DFT results

Within r²SCAN+rVV10, one scandium atom on free-standing monolayer 1H-MoSe₂ with one molybdenum vacancy (where the adatom comes to rest) is found to have a Sc Bader charge of 1.64 e, a Hirshfeld magnetic moment of Sc of 0.21 Bohr magnetons, a M_tot of 3 Bohr magnetons, a shortest scandium–selenium distance of 2.63 Å and a shortest scandium–molybdenum distance of 3.40 Å.
Within B2GP-PLYP-D3(BJ)//ωB97X-D3(BJ), the EI fragmentation AlCl(PH₃) + e⁻ → [PH₃]⁺ + AlCl + 2e⁻ (gas phase) (remark: not checked against measurements) is found to have a minimum energy thermochemically required for the reaction at 0 K of 9.81 eV.
Cr on Ga's site in ZnInGaO4 (R3m) (ordered model, charge +1, 2 unpaired electrons) was studied in r2SCAN meta-GGA, where its Cr displacement from the ideal lattice site equals 0.02 Å.
Within DFT (PBEsol), rutile-phase TiO₂ containing 1 Ga and 1 V in place of Ti atoms per 8 formula units (lowest-energy arrangement identified, unstressed, P1, a ≤ b in the ideal rutile setting, single-domain constant-strain response at 0 K) (remark: the same calculation in r2SCAN+rVV10 missed its lab check; the cell is polar, so this may be a frozen ferroelectric's response; undoped rutile TiO2 comes out much too soft) is found to have an isotropic average of the static dielectric tensor of 65.4, an εs along a of 57.8, a static κ along the b axis of 64.0 and a static εr along c of 74.6.